Simulation summary

Ag₂CdSnTe₄ [I4̄2m, no. 121] | a fit to the RPA's screening (on r2SCAN's bands) | screening parameter μ 1.13 Å⁻¹
wurtsalt ZnZrN₂ | a fit to the RPA's screening (on r2SCAN's bands) | screening parameter μ 1.44 Å⁻¹
AgPS [Pnma, no. 62] | a fit to the RPA's screening (on r2SCAN's bands) | screening parameter μ 1.27 Å⁻¹
YPS [Pnma] | a fit to the RPA's screening (on r2SCAN's bands) | screening parameter μ 1.33 Å⁻¹
Na₄TeO₅ [P1̄, no. 2] | a fit to the RPA's screening (on r2SCAN's bands) | screening parameter μ 1.35 Å⁻¹
β-lithium beryllium silicate | a fit to the RPA's screening (on r2SCAN's bands) | screening parameter μ 1.46 Å⁻¹
Ga₂TeS₂ [I4₁md, no. 109] | a fit to the RPA's screening (on r2SCAN's bands) | screening parameter μ 1.21 Å⁻¹
In₃GaO₆ [R3̄, no. 148] | a fit to the RPA's screening (on r2SCAN's bands) | screening parameter μ 1.41 Å⁻¹
BiInS₃ [P2₁/m, no. 11] | a fit to the RPA's screening (on r2SCAN's bands) | screening parameter μ 1.22 Å⁻¹
RaTiO₃ [R3m, no. 160] | a fit to the RPA's screening (on r2SCAN's bands) | screening parameter μ 1.46 Å⁻¹
LiAgGa₂Te₄ [I4̄, no. 82] | a fit to the RPA's screening (on r2SCAN's bands) | screening parameter μ 1.14 Å⁻¹
ZnGaAsS [R3m, no. 160] | a fit to the RPA's screening (on r2SCAN's bands) | screening parameter μ 1.23 Å⁻¹
tetragonal strontium molybdate | a fit to the RPA's screening (on r2SCAN's bands) | screening parameter μ 1.40 Å⁻¹
SrAg₂Se₂ [P3̄m1, no. 164] | a fit to the RPA's screening (on r2SCAN's bands) | screening parameter μ 1.26 Å⁻¹
ZrSe3 [P21/m] | a fit to the RPA's screening (on r2SCAN's bands) | screening parameter μ 1.27 Å⁻¹
InSbS [C2/m, no. 12] | a fit to the RPA's screening (on r2SCAN's bands) | screening parameter μ 1.17 Å⁻¹
La₃ScO₆ [Ia3̄, no. 206] | a fit to the RPA's screening (on r2SCAN's bands) | screening parameter μ 1.35 Å⁻¹
In₂GeSe [I4̄2d, no. 122] | a fit to the RPA's screening (on r2SCAN's bands) | screening parameter μ 1.12 Å⁻¹
CuSbS3 [R-3] | a fit to the RPA's screening (on r2SCAN's bands) | screening parameter μ 1.26 Å⁻¹
Na₂BeB₂O₅ [C2/c, no. 15] | a fit to the RPA's screening (on r2SCAN's bands) | screening parameter μ 1.42 Å⁻¹
In₃Al₈BP₁₂ [P1, no. 1] | a fit to the RPA's screening (on r2SCAN's bands) | screening parameter μ 1.22 Å⁻¹
Cd₈Te₇Se [F4̄3m, no. 216] | a fit to the RPA's screening (on r2SCAN's bands) | screening parameter μ 1.13 Å⁻¹
Cd₂AuAlS₄ [I4̄2m, no. 121] | a fit to the RPA's screening (on r2SCAN's bands) | screening parameter μ 1.25 Å⁻¹
hexagonal cadmium telluride | a fit to the RPA's screening (on r2SCAN's bands) | screening parameter μ 1.13 Å⁻¹